crystal, symmetry, system, method, result
Mg2ZrMnN4, P2/m, on the lattice of Mg2ZrTiN4, r2SCAN, average nearest-neighbour interatomic distance 2.153 Å; mean distance between the manganese site and the 6 closest atoms 2.113 Å
Ga2BiSb, P-4m2, P-4m2 order with 67% unlike pairs, PET-MAD-S 1.6 (machine-learned potential), cell volume per atom 30.5 Å^3/atom
Co3NiAl2, Cm, -, PET-OMat-S (machine-learned potential), cell volume per atom 11.6 Å^3/atom
Ga3Al2As2Sb3, I-4m2, -, MACE-MPA-0 (machine-learned potential), min. optical phonon freq. at Γ (imag. as negative) 47.93 cm-1